DFT results

Li<sub>3</sub>MoSe<sub>3</sub>F<sub>3</sub> (space group R3) | BEEF-vdW | density of states within about 0.2 eV of the Fermi energy 0.060 states/eV per atom
CdSnS<sub>2</sub> (space group Amm2) | LDA (VWN) | density of states within about 0.2 eV of the Fermi energy 0.239 states/eV per atom | average band velocity magnitude at E<sub>F</sub> 3.881 10⁵ m/s
Zr4Sn2CN (space group P-3m1) | WC | density of states within about 0.2 eV of the Fermi energy 0.400 states/eV per atom
V<sub>3</sub>Ta<sub>5</sub> (space group P4/mmm) | PBEsol | density of states within about 0.2 eV of the Fermi energy 1.562 states/eV per atom | arithmetic mean of the Voigt and Reuss shear moduli 50.75 GPa | E<sub>Hill</sub> 140.5 GPa | C<sub>11</sub> 280.5 GPa | C<sub>12</sub> 160.0 GPa | C<sub>13</sub> 161.4 GPa
BaZnIn3 (space group I-4m2) | HSE06 | density of states within about 0.2 eV of the Fermi energy 0.292 states/eV per atom
CaCu<sub>3</sub>B<sub>2</sub> (space group P6/mmm) | LDA | density of states within about 0.2 eV of the Fermi energy 0.508 states/eV per atom
PdNiAs (space group P-62m) | optPBE-vdW | density of states within about 0.2 eV of the Fermi energy 0.691 states/eV per atom
ScRh2Ni (space group P4/mmm) | r2SCAN | density of states within about 0.2 eV of the Fermi energy 1.001 states/eV per atom | average band velocity magnitude at E<sub>F</sub> 3.575 10⁵ m/s | orientationally averaged unscreened plasma frequency 5.532 eV | ab-plane unscreened plasma frequency 5.514 eV | intraband plasma energy for polarisation parallel to the c axis 5.568 eV | ρ<sub>0λ</sub> averaged over transport directions 7.036 10⁻¹⁶ Ω m²
Nb<sub>3</sub>Sb (space group Pm-3n), at 8 GPa | LDA (VWN) (remark: doubtful) | density of states within about 0.2 eV of the Fermi energy 0.577 states/eV per atom
ordered SrGa<sub>1.5</sub>Al<sub>2.5</sub> (space group P-4m2) | PBEsol | density of states within about 0.2 eV of the Fermi energy 0.251 states/eV per atom
ZnNi2Ga (space group P4/mmm) | TM | density of states within about 0.2 eV of the Fermi energy 0.521 states/eV per atom | average band velocity magnitude at E<sub>F</sub> 4.816 10⁵ m/s
TiSi2S6 (space group P-31m) | r2SCAN | density of states within about 0.2 eV of the Fermi energy 0.093 states/eV per atom
ThSi2-type yttrium disilicide (space group I4<sub>1</sub>/amd), +1% biaxial strain in the (001) plane | HSE06 | density of states within about 0.2 eV of the Fermi energy 0.323 states/eV per atom | energy relative to the unstrained structure 1.388 meV per atom | mean in-plane normal stress in the tension-positive convention 0.448 GPa
PdAu7 (space group Fm-3m) | HSE06 | density of states within about 0.2 eV of the Fermi energy 0.223 states/eV per atom | arithmetic mean of the Voigt and Reuss shear moduli 20.28 GPa | E<sub>Hill</sub> 58.19 GPa | C<sub>11</sub> 164.4 GPa | C<sub>12</sub> 139.6 GPa | C<sub>44</sub> 28.18 GPa
Pt<sub>3</sub>Cu<sub>5</sub> (space group R-3m) | PBEsol (remark: doubtful) | density of states within about 0.2 eV of the Fermi energy 0.471 states/eV per atom
AuPt (space group P-6m2) | mBEEF | density of states within about 0.2 eV of the Fermi energy 1.164 states/eV per atom | average band velocity magnitude at E<sub>F</sub> 3.340 10⁵ m/s
BaMgPd<sub>2</sub>Cd<sub>2</sub> (space group P-3m1) | r2SCAN-L | density of states within about 0.2 eV of the Fermi energy 0.446 states/eV per atom
Bi<sub>2</sub>SbS (space group R-3m) | PBEsol | density of states within about 0.2 eV of the Fermi energy 0.504 states/eV per atom | average band velocity magnitude at E<sub>F</sub> 9.831 10⁵ m/s
Sr<sub>2</sub>Pd<sub>3</sub>In (space group R-3m) | PBEsol | density of states within about 0.2 eV of the Fermi energy 0.421 states/eV per atom | arithmetic mean of the Voigt and Reuss shear moduli 31.48 GPa | E<sub>Hill</sub> 83.51 GPa | C<sub>11</sub> 128.4 GPa | C<sub>12</sub> 43.62 GPa | C<sub>13</sub> 57.38 GPa
niobium monophosphide (space group R3m) | WC | density of states within about 0.2 eV of the Fermi energy 0.738 states/eV per atom | average band velocity magnitude at E<sub>F</sub> 3.695 10⁵ m/s
3R-tantalum(IV) selenide (space group R3m), +4.5% shear strain between [1-100] and [11-20] | TM | density of states within about 0.2 eV of the Fermi energy 0.772 states/eV per atom | average band velocity magnitude at E<sub>F</sub> 2.705 10⁵ m/s
ScZn3 (space group Pm-3m) | HSE06 | density of states within about 0.2 eV of the Fermi energy 0.669 states/eV per atom | average band velocity magnitude at E<sub>F</sub> 5.742 10⁵ m/s
MoAl (space group P4/nmm) | BLYP | density of states within about 0.2 eV of the Fermi energy 0.526 states/eV per atom | average band velocity magnitude at E<sub>F</sub> 4.384 10⁵ m/s
Nb<sub>4</sub>RuAlC<sub>2</sub> (space group P-6m2) | r2SCAN+SOC | density of states within about 0.2 eV of the Fermi energy 0.456 states/eV per atom